Simulation summary

r2SCAN meta-GGA run on NiAl [Pm-3m], Mn-C pair (Mn on Al's site and C off-centre on a vacant Ni site), CsCl type structure, 108-site supercell, 1.90 Å apart, on lattice sites 2.48 Å apart, sharing 3 host neighbours, C beside 1 Ni and 3 Al finished: closest C-Ni contact = 1.92 Å, C off-site displacement = 1.18 Å